At the PET-OMat-S (machine-learned potential) level, NbRe₂S₄Se₂ (P3m1) (remark: doubtful: it includes the strain energy of another functional's geometry) shows a formation enthalpy of -0.43 eV per atom.

According to HSE06, AgInSn (C2/m) (under uniaxial strain of -1% in the [001] direction) (remark: doubtful: it relaxed to a cell whose proportions differ from the given one's by over 8%) has an electronic DOS in a window of about ±0.2 eV centered on the Fermi energy of 0.399 states/eV per atom, an E(ε) − E(0) of 0.360 meV atom⁻¹ and a uniaxial normal stress (compression negative) of -0.412 GPa.

According to PBEsol, Cr₃AgO₈ (C2/m) has a magnetic moment per atom of 0.25 Bohr magnetons per atom.

At the WC level, Ti3NbAl12 (Im-3m) shows an electronic DOS in a window of about ±0.4 eV centered on the Fermi energy of 0.585 states/eV per atom.

According to HSE06, KAlSe₂ (I4/mcm) ((001) biaxial strain, ε = +2.4%) has an absorption edge at α = 10 μm⁻¹ of 4.779 eV, a R(589 nm) of 13.53 %, an optical constant n at 589 nm of 2.164, an imaginary part of the refractive index at 589 nm of 0.000, an optical constant n at 193 nm of 2.588 and an imaginary part of the refractive index at 193 nm of 1.585.

At the r2SCAN+D3(BJ) level, C₆H₁₆Al₂Cl₄N₂ (P1̄) (P = 1.5 GPa) shows an electron effective mass of 0.85 m_e.

At the HSEsol level, K₃TeO₄F (P4̄3m) shows an electron effective mass of 0.69 m_e.

At the PBEsol level, AuGeSb (F-43m) (+3% uniaxial strain along [110], other dimensions held) shows a calculated bandgap energy of 0.00 eV.

At the HSE06 level, Tl₂TeCl₄I₂ (I4/m) shows a formation enthalpy of -0.72 eV per atom.

According to PBEsol, CaS2O7 (P-1) has a calculated minimum direct band gap of 5.751 eV.

According to rSCAN, Zr₂S₃ (C2/m) (under uniaxial strain of -0.75% in the [100] direction) has an electronic DOS in a window of about ±0.2 eV centered on the Fermi energy of 0.462 states/eV per atom.

According to PBEsol, TiPdSi (P6₃mc) has a formation enthalpy of -0.80 eV per atom.